DFT results

When monoclinic MgPb$_{3}$S$_{4}$ in C2/m ((001) biaxial strain, ε = -1%) is calculated with AK13, the hole effective mass (harmonic mean over directions) is 0.308 mₑ.

When O1-nickel dioxide ([0001] axis strained by +3%, remaining dimensions unchanged) is calculated with LAK (remark: doubtful), the hole effective mass (harmonic mean over directions) is 3.727 mₑ.